First-principles data

Calculations on iridium-193 Mössbauer spectra of Ni2IrSe4 (space group Imma, orthorhombic) with r2SCAN yield an Ir quadrupole splitting of -1.45 mm/s, a zz component of the Ir electric-field-gradient tensor in its principal axis system of -9.35 ×10²¹ V/m² and a (Vxx − Vyy)/Vzz at the Ir site of 0.14.